{"compound": "amorphous Al₂O₃ film surface carrying 7.2 fluorine atoms per nm²", "system": "reaction Al* + 3 F* + H2(g) → Al vacancy + AlHF2(g) + HF(g) at a top Al atom (originally bonded to 2 O and 2 F), periodic surface cell, 1.11 nm² in area", "method": "RPBE//r²SCAN+rVV10", "remark": "r2SCAN+rVV10 missed its lab check on which materials etch; one patch of a glass that a learned potential made; the surface is metastable, as it has a lower form", "energy of the overall reaction per atom removed [eV]": 3.18}
{"compound": "(011̄2) InF₃ surface", "system": "reaction In* + 3 F* + CH3OH(g) → In vacancy + InF2(OCH3)(g) + HF(g) at a top In atom (originally bonded to 6 F), periodic surface cell, 1.17 nm² in area", "method": "rev-vdW-DF2//r²SCAN+rVV10", "remark": "r2SCAN+rVV10 missed its lab check on which materials etch", "energy of the overall reaction per atom removed [eV]": 4.53}
{"compound": "β-ZrF4(-111)", "system": "reaction Zr* + 4 F* + Al(CH3)3(g) → Zr vacancy + ZrF3(CH3)(g) + AlF(CH3)2(g) at a top Zr atom (originally bonded to 6 F), 1.80 nm² cell", "method": "ωB97M-V//r²SCAN+rVV10", "remark": "r2SCAN+rVV10 missed its lab check on which materials etch", "energy of the overall reaction per atom removed [eV]": 2.96}
{"compound": "α-AlF₃ (112̄0)", "system": "reaction Al* + 3 F* + PMe3(g) → Al vacancy + AlF3(PMe3)(g) at a top Al atom (originally bonded to 5 F), periodic surface cell, 1.39 nm² in area", "method": "HSE06-D3(BJ)//r²SCAN+rVV10", "remark": "not checked against measurements", "energy of the overall reaction per atom removed [eV]": 2.24}
{"compound": "(100) HfF₄ surface", "system": "reaction Hf* + 4 F* + 2 HCl(g) → Hf vacancy + HfF2Cl2(g) + 2 HF(g) at a top Hf atom (originally bonded to 6 F), periodic surface cell, 1.52 nm² in area", "method": "ωB97M-V//r²SCAN+rVV10", "remark": "r2SCAN+rVV10 missed its lab check on which materials etch", "energy of the overall reaction per atom removed [eV]": 4.05}
{"compound": "Cl-terminated m-HfO₂(1̄11) (9.2 Cl nm⁻²)", "system": "reaction Hf* + 4 Cl* + HCOOH(g) → Hf vacancy + HfCl3(HCOO)(g) + HCl(g) at a top Hf atom (originally bonded to 4 O and 3 Cl), periodic surface cell, 1.31 nm² in area", "method": "RPBE//r²SCAN+rVV10", "remark": "r2SCAN+rVV10 missed its lab check on which materials etch; includes the strain of a crowded layer; may include a rearrangement of the surface", "energy of the overall reaction per atom removed [eV]": -2.14}
{"compound": "crystalline ZnO", "space_group": "P63mc", "system": "etch reaction ZnO(s) + 2 HCl(g) + CO(g) → ZnCl2(CO)(g) + H2O(g)", "method": "RPBE//r²SCAN+rVV10", "remark": "only r2SCAN+rVV10 has a lab check's verdict", "energy of the overall reaction per atom removed [eV]": -0.86}
{"compound": "YF3(010)", "system": "reaction Y* + 3 F* + SiCl4(g) → Y vacancy + YF2Cl(g) + SiFCl3(g) at a top Y atom (originally bonded to 8 F), 1.66 nm² cell", "method": "ωB97M-V//r²SCAN+rVV10", "remark": "r2SCAN+rVV10 missed its lab check on which materials etch", "energy of the overall reaction per atom removed [eV]": 6.13}
{"compound": "crystalline HfF₄", "space_group": "C2/c", "system": "etch reaction HfF4(s) + HBr(g) → HfF3Br(g) + HF(g)", "method": "HSE06-D3(BJ)//r²SCAN+rVV10", "remark": "only r2SCAN+rVV10 has a lab check's verdict", "energy of the overall reaction per atom removed [eV]": 2.49}
{"compound": "(0001) LaF₃ surface", "system": "reaction La* + 3 F* + 2 SiI4(g) → La vacancy + LaFI2(g) + 2 SiFI3(g) at a top La atom (originally bonded to 9 F), periodic surface cell, 1.33 nm² in area", "method": "r²SCAN+rVV10", "remark": "this method missed its lab check on which materials etch", "energy of the overall reaction per atom removed [eV]": 5.22}
{"compound": "(101̄4) CoCl₂ surface", "system": "reaction Co* + 2 Cl* + 2 NMe3(g) → Co vacancy + CoCl2(NMe3)2(g) at a top Co atom (originally bonded to 5 Cl), periodic surface cell, 1.49 nm² in area", "method": "HSE06-D3(BJ)//r²SCAN+rVV10", "remark": "not checked against measurements", "energy of the overall reaction per atom removed [eV]": 0.41}
{"compound": "CuCl2(001)", "system": "reaction Cu* + 2 Cl* + 2 H2(g) → Cu vacancy + CuH2(g) + 2 HCl(g) at a top Cu atom (originally bonded to 4 Cl), 1.67 nm² cell", "method": "HSE06-D3(BJ)//r²SCAN+rVV10", "remark": "r2SCAN+rVV10 missed its lab check on which materials etch; a lower magnetic state may exist; its electronic state is in doubt", "energy of the overall reaction per atom removed [eV]": 6.01}